First-principles data

At the r2SCAN meta-GGA level, the strontium hafnium tin oxide Sr2HfSnO6 (space group Fm-3m, #225) shows an electron effective mass of 0.36 electron masses.
At the DFT (PBEsol) level, the scandium lutetium aluminum oxide ScLuAl2O6 (space group Pmma, #51) (at 6 GPa) shows an electron effective mass of 1.38 electron masses.
At the DFT-LDA level, Al2AsPO8 (space group P222, #16) shows an electron effective mass of 0.69 electron masses.
At the PBE+D3(BJ) level, the hafnium platinum sulfide HfPtS4 (space group P2/m, #10) (+0.8% uniaxial strain along [001]) shows an electron effective mass of 0.43 electron masses.
According to mBJ, gamma-lithium orthoarsenate (space group Pnma, #62) (+1.5% biaxial strain in the (001) plane) (remark: doubtful: the differences between the cells may be largely numerical noise or rounding) has an electron effective mass of 0.82 electron masses.
When unstrained AgCl (Fm-3m) is measured, the electron mass is 0.431 m_e (polaron mass, low temperature, cyclotron resonance). At the PBE+D3(BJ) level, rock salt silver monochloride (space group Fm-3m, #225) (+2.4% biaxial strain in the (111) plane) shows an electron effective mass of 0.27 electron masses.
According to DFT (PBE), the indium sodium silver oxide InNa2AgO2 (space group I4mm, #107) (remark: doubtful: the gap is so narrow that the bands may be inverted) has an electron effective mass of 0.76 electron masses.
According to DFT (PBE), Ga2B3N4P (space group Imm2, #44) has an electron effective mass of 0.40 electron masses.
At the PW91 level, GeTi3O8 (space group C2, #5) (remark: doubtful) shows an electron effective mass of 1.29 electron masses.
At the PBE+D3(BJ) level, InBAlAs3 (space group Cm, #8) (remark: doubtful) shows an electron effective mass of 0.32 electron masses.
According to DFT-LDA, the magnesium cadmium zinc oxide Mg2CdZn5O8 (space group Cm, #8) (+1% biaxial strain in the (001) plane, other dimensions held) has an electron effective mass of 0.20 electron masses.
At the r2SCAN meta-GGA level, the tantalum vanadium oxide Ta3VO10 (space group Amm2, #38) (-0.8% biaxial strain in the (001) plane) (remark: doubtful) shows an electron effective mass of 1.60 electron masses.
According to DFT (PBEsol), the zinc titanium tin oxide Zn2TiSnO6 (space group R3, #146) (+1.5% uniaxial strain along [0001], other dimensions held) has an electron effective mass of 1.27 electron masses.
At the DFT-LDA level, Mg2Zn2SeTe3 (space group Pm) shows an electron effective mass of 0.10 electron masses.
According to DFT (PBE), Ti2Si3C5 (space group P3m1) has an electron effective mass of 0.83 electron masses.
At the PBE+U level, strontium cerium oxide (space group P3m1, #156) (remark: doubtful) shows an electron effective mass of 7.56 electron masses.
According to DFT (PBE), CuBiBr4 (space group R-3m) (remark: doubtful) has an electron effective mass of 0.51 electron masses.
At the DFT (PBE) level, orthorhombic lanthanum orthotantalate (remark: doubtful) shows an electron effective mass of 2.04 electron masses.
At the DFT (PBEsol) level, Al3As2Sb (space group Cm, #8) (remark: doubtful) shows an electron effective mass of 0.33 electron masses.
At the DFT (PBEsol) level, glaserite K3NaS2O8 shows an electron effective mass of 0.51 electron masses.
According to DFT-LDA, AlB3P4 (space group P-43m, #215) has an electron effective mass of 0.33 electron masses.
According to GFN1-xTB (tight binding), GeSi2C3 (space group P6_3mc, #186) (-2.4% biaxial strain in the (11-20) plane) has an electron effective mass of 0.61 electron masses.
At the DFT (PBEsol) level, gamma-TaNO (-1.6% uniaxial strain along [001]) shows an electron effective mass of 1.10 electron masses.
At the DFT (PBE) level, the vanadium cobalt silicide VCoSi (space group F-43m, #216) shows an electron effective mass of 0.36 electron masses.
At the DFT (PBE) level, the indium gallium aluminum phosphide InGaAl8P10 (space group Cm, #8) (remark: doubtful) shows an electron effective mass of 0.35 electron masses.
According to DFT (PBEsol), the indium aluminum antimonide InAlSb2 (space group R3m, #160) (-3% uniaxial strain along [0001]) has an electron effective mass of 0.03 electron masses.
At the DFT (PBE) level, Mg3HgS2Se2 (space group Cm, #8) shows an electron effective mass of 0.16 electron masses.
At the r2SCAN meta-GGA level, BST 50/50 (space group Pm, #6) shows an electron effective mass of 0.91 electron masses.
According to r2SCAN meta-GGA, the barium titanium tin oxide Ba2TiSnO6 (space group P4/mmm, #123) (+1.2% uniaxial strain along [001]) (remark: doubtful) has an electron effective mass of 0.72 electron masses.
At the DFT (PBEsol) level, the tantalum vanadium oxide TaVO5 (space group P2/m, #10) (at 15 GPa) (remark: doubtful) shows an electron effective mass of 0.90 electron masses.
At the GFN1-xTB (tight binding) level, the tungsten molybdenum selenide W3MoSe8 (space group Pmm2, #25) (+1.6% uniaxial strain along [100], other dimensions held) shows an electron effective mass of 0.77 electron masses.
At the optB88-vdW level, the cesium gold bromide CsAu2Br3 (space group Cmcm, #63) shows an electron effective mass of 0.41 electron masses.